DFT results

[rev-vdW-DF2] CH₃NCH/Ir(111) adsorption system: shortest bond from adsorbate C to surface Ir = 1.99 Å, shortest bond from adsorbate N to surface Ir = 2.05 Å, C-H bond length within the adsorbate = 1.10 Å, longest C-N bond length within the adsorbate = 1.45 Å
[rev-vdW-DF2] cyclo[C(CH2CH3)CH2CH2CH2CH] adsorbed on Al/Ir-terminated IrAl(110): shortest bond from adsorbate C to surface Ir = 2.24 Å, longest C-C bond length within the adsorbate = 1.53 Å